Simulation summary

## NbReSi [Ima2], r2SCAN structure, axes c < a < b
r²SCAN results
Fermi velocity averaged over the Fermi surface: 2.33 ×10⁵ m/s

## amorphous HfO2 with 6.7 F per nm², reaction F* + aniline → NHPh* + HF, 1.19 nm² cell, gas at 10 Pa
transition-state theory on rev-vdW-DF2//r²SCAN+rVV10 results
remark: not checked against measurements; one patch of a glass that a learned potential made; the slab has a lower form
−kB d ln k_des/d(1/T) of the gaseous product at 250 °C: 1.03 eV
decadic logarithm of the rate constant for release of the gaseous product from the surface in s⁻¹ at 250 °C: 6.1

## amorphous WO₃ with 4.1 × 10¹⁴ OH/cm² (model of W native oxide), reaction O-H* + HfCl4 → O-HfCl3* + HCl, 1.46 nm² cell, gas at 10 Pa
transition-state theory on HSE06-D3(BJ)//r²SCAN+rVV10 results
remark: r2SCAN+rVV10 missed its lab check on sticking probabilities; one patch of a glass that a learned potential made
Arrhenius activation energy Ea with the adsorbed state as initial state, T = 250 °C: 0.41 eV
base-10 logarithm of the unimolecular rate constant from the adsorbed state in s⁻¹ at 250 °C: 8.7
log10 of the backward rate constant (s⁻¹) at 250 °C: 10.7
log10 of the reaction probability per surface collision at 250 °C: 0.0

## wurtzite Al0.83Sc0.17N with La on 4.17% of the cation sites, stress-free, one quasi-random Al38Sc8La2N48 cell, single domain
HSE results
remark: not checked against measurements
elastic constant C11: 321 GPa
elastic constant C12: 140 GPa
elastic constant C13: 121 GPa
elastic constant C33: 279 GPa
elastic constant C44: 96 GPa

## neutral He atom interacting with a neutral Ne atom in vacuum, lowest electronic state found, relative to the separate atoms
scalar-relativistic Hartree-Fock results
remark: the same calculation in r2SCAN missed its lab check on noble gases' repulsion below 80 eV
interatomic potential at 1.2 Å: 4.695 eV
interatomic potential at 1.3 Å: 3.070 eV
interatomic potential at 1.4 Å: 2.002 eV
interatomic potential at 1.5 Å: 1.301 eV
interatomic potential at 1.6 Å: 0.844 eV
interatomic potential at 1.8 Å: 0.352 eV

## amorphous In-Zn-O with In:Zn = 1:2, Zn atom (bonded to 4 O; 3.35 Å from the defect) at an O vacancy (charge +2; the missing O was bonded to 1 In and 3 Zn; nearest metals In at 2.3 Å, Zn at 2.4 Å, Zn at 2.5 Å, Zn at 2.7 Å and Zn at 3.3 Å)
r²SCAN results
remark: such values missed their lab check; a learned potential made the glass
C_Q (e²qQ/h) of ⁶⁷Zn: -16.7 MHz
asymmetry ηQ of the quadrupole coupling tensor: 0.21

## reaction SiOH* → OH* + Si* on Si-terminated tetragonal MoSi2(112)
harmonic transition-state theory on RPBE//rev-vdW-DF2 results
log10(k_rev/s⁻¹) at 300 °C, per site at unit coverages: 1.4

## a-Ta₂O₅ slab with 4.7 surface OH per nm², reaction MoCl5 → MoCl4* + Cl* (with one of the surface's O pulled off it and onto the Mo in the product's settled form), 1.27 nm² cell, gas at 10 Pa
transition-state theory on optB88-vdW//r²SCAN+rVV10 results
remark: r2SCAN+rVV10 missed its lab check on sticking probabilities; a higher saddle may lie on the way; an upper limit; includes a surface proton's move; no saddle was found; one patch of a glass that a learned potential made; other bonds change too; the slab has a lower form
log10 of the net rate per site in s⁻¹ at 150 °C, ignoring competing reactions: 4.2
log10 of the net rate per site in s⁻¹ at 250 °C, ignoring competing reactions: 4.1
log10 of the net rate per site in s⁻¹ at 350 °C, ignoring competing reactions: 4.1
log10 of the net rate per site in s⁻¹ at 450 °C, ignoring competing reactions: 3.7

## (223) cubic Rh surface [Fm-3m], unreconstructed, vicinal to (111)
GGA-PBEsol results
remark: not checked against measurements
surface energy per unit area: 2.70 J/m2

## In₂O₃ (amorphous), O atom (bonded to 3 In; 3.11 Å from the defect) at interstitial H (charge +1; as a hydroxyl; nearest metals In at 2.7 Å, In at 2.8 Å, In at 3.1 Å, In at 3.2 Å and In at 3.2 Å)
r²SCAN results
remark: not checked against measurements; a learned potential made the glass; includes a lasting rearrangement of the glass; without the cell's charged background, about 0.2 eV higher per unit of positive charge; with the core hole its sign may differ
initial-state O 1s core-level binding energy shift relative to the O average in the defect-free film: -0.30 eV
initial-state O 1s core-level binding energy shift relative to the same atom in the defect-free structure: -0.09 eV

## amorphous gallium zinc oxide (Ga:Zn = 1:2 in atomic ratio) with interstitial hydrogen, mean over samples
r²SCAN + transition-state theory results
remark: a learned potential made the glass; the activation energy is too high, to judge by measurements
lg(D / cm² s⁻¹) at 100 °C, Fermi level at EC, with trapping at charge -1: -18.7
lg(D / cm² s⁻¹) at 200 °C, Fermi level at EC, with trapping at charge -1: -15.0
lg(D / cm² s⁻¹) at 300 °C, Fermi level at EC, with trapping at charge -1: -12.7
lg(D / cm² s⁻¹) at 400 °C, Fermi level at EC, with trapping at charge -1: -11.0

## bare β-Si3N4(0001), surface Si atom (bonded to 3 N, and to Cl of the adsorbate; 0.3 Å below the adsorbate-free surface's top heavy atom; one of 3 alike) beside intact adsorbed ZrCl4, coverage 0.67 per nm²
r²SCAN on r²SCAN+rVV10 geometries results
remark: the surface is metastable, as it has a lower form
Si Bader charge (ground state): 3.02 e
Bader charge on Si in the core-hole state, including the charge of the hole: 2.83 e

## reaction ZrHF(g) → ZrH(g) + F(g)
CCSD(T)//ωB97X-D3(BJ) results
remark: not checked against measurements; a ground state's spin is unsure
bond dissociation energy D_0: 6.87 eV

## (001)-cut slab of alpha-PbO₂-type TiO₂ (Pbcn) with 2 cationic layers and vacuum on both sides, indexed on a 4.5 × 5.5 × 4.9 Å cell, bare
LDA on r²SCAN+rVV10 geometries results
remark: not checked against measurements; these methods wrongly put other TiO2 phases below rutile
excess energy of the underlying bulk polymorph over bulk rutile (P42/mnm): -28.2 meV per cation

## bare InP(110), Cl atom (bonded to In of the surface) of the adsorbed product of the step HfCl4 → HfCl3* + Cl*, coverage 0.68 per nm²
r²SCAN+rVV10 results
remark: the product may have lower forms
Cl(adsorbate)-In(surface) bond distance: 2.38 Å
height h above the top non-H atom of the adsorbate-free slab: 1.6 Å

## O interstitial in amorphous Ga₂O₃, at a site where it rests at charge 0 as a peroxide ion, with O bonded to Ga at 1.93 Å, Ga at 1.96 Å, and O bonded to Ga at 2.03 Å, Ga at 2.12 Å
DD-PBE0 results
remark: a learned potential made the glass; not checked against measurements, and a related check on crystals missed; one site in one model
(0/−2) level's depth below the conduction band minimum: 2.30 eV
(0/−2) level relative to the valence band maximum: 2.43 eV

## CH₂CHCHCO adsorbed on the Ir (211) facet
optB88-vdW//rev-vdW-DF2 results
remark: the same calculation in rev-vdW-DF2 missed its lab check on binding energies
ΔG of adsorption at 200 °C and a pressure of 10 Pa, harmonic adsorbate model: -2.01 eV
ΔG of adsorption at 300 °C and a pressure of 10 Pa, harmonic adsorbate model: -1.72 eV
ΔG of adsorption at 400 °C and a pressure of 10 Pa, harmonic adsorbate model: -1.43 eV

## hexafluorobutadiene adsorbed on bare Cu2O(111), coverage 0.81 per nm², intact
RPBE-D3//r²SCAN+rVV10 results
remark: not checked against measurements; the surface is metastable, as it has a lower form; a bond of the surface opens
adsorption energy (negative if bound): -2.03 eV

## amorphous In-Zn-O with In:Zn = 1:1, O atom (neighbours Zn at 1.96 Å (which has 4 O), In at 2.08 Å (6 O), In at 2.17 Å (5 O), Zn at 2.31 Å (5 O); 2.68 Å from the defect) at an O vacancy (charge 0; the missing O was bonded to 2 In and 1 Zn; nearest metals In at 1.7 Å, Zn at 1.7 Å, In at 1.8 Å, Zn at 3.4 Å and Zn at 3.5 Å)
LAK on r²SCAN geometries results
remark: such values missed their lab check; a learned potential made the glass; the sign means little, as η is near 1
¹⁷O quadrupolar coupling constant C_Q: -2.76 MHz
asymmetry ηQ of the quadrupole coupling tensor: 0.81

## paired Al_Hf and V_O at the 180° DW on (100) in o-Hf₀.₅Zr₀.₅O₂ (Pca2_1), with the tetragonal pattern kept and the polar layers in register, cations ordered in planes that alternate along c, charge +1, defect at (0, 0, 0) and (0.25, -0.25, -0.25) of the non-polar parent's cell, 3-fold O site, one defect per 51 Å² of wall
r²SCAN on r²SCAN+rVV10 geometries results
remark: not checked against measurements; uncorrected for its images' field, which can attract the wall
magnitude of ΔE between the domains on either side of the wall: 0.507 eV

## Q³ α-cristobalite SiO₂(101) surface (4.9 SiOH nm⁻²), band of the rock of CH3 bonded to C (mixed with the wag of CH2 bonded to C and Si; C-C stretch of CH2 bonded to C and Si; the higher in wavenumber of 2 such; one mode per cell) at the reacting site after the step O-H* + Si(nPr)Cl3 → O-Si(nPr)Cl2* + HCl, 1.6 nm² cell
r²SCAN+rVV10 results
remark: not checked against measurements; the product may have lower forms
absolute IR intensity A per cell (E-field perpendicular to the surface): 0.4 km/mol

## Si-N bond-breaking reaction in wet etching of silicon nitride by aqueous HF plus H₃O⁺ (cluster model Si(NH₂)₃-NH₂), 3 further explicit waters, etchant at 1 mol/L, its parts already together, associative path
LC-ωPBE-D3(BJ)/SMD//B3LYP-D4 results
remark: this method missed its lab check
Gibbs energy of the third reaction intermediate (adduct) minus the summed Gibbs energies of the individual reactants at 25 °C: -124.1 kJ/mol
free energy of the adduct INT4 relative to the isolated reactants at 25 °C: -116.3 kJ/mol
free energy ΔG at 25 °C of transition state 4 (formation of the Si-F bond) relative to the free reactants: -90.8 kJ/mol
free energy of intermediate 5 (adduct) at 25 °C with respect to the separated reactants: -164.0 kJ/mol
relative Gibbs energy of adduct IM6 at 25 °C (separated reactants = 0): -165.3 kJ/mol
Gibbs free energy of the fifth transition state (Si–N bond cleavage) relative to the separated reactants at 25 °C: -130.7 kJ/mol

## 5-layer stack of MoS2 in AbA BcB CaC AbA CaC stacking, sites lettered from the bottom, anions in capitals
optB86b-vdW results
remark: not checked against measurements
in-plane lattice constant held at the single-layer value: 3.161 Å
binding energy per interface between layers: 25.23 meV Å⁻²
electrostatic potential step Δφ across the slab (vacuum above minus below): -119.2 mV
2D electric polarization along the upward surface normal: -1.055 pC/m

## amorphous oxide with a metal composition of In:Ga:Zn = 1:3:6, Zn atom (bonded to 4 O at 1.93 to 1.99 Å), defect-free, quenched sample 2
r²SCAN results
remark: such values missed their lab check; a learned potential made the glass
C_Q (e²qQ/h) of ⁶⁷Zn: 17.1 MHz
asymmetry ηQ of the quadrupole coupling tensor: 0.25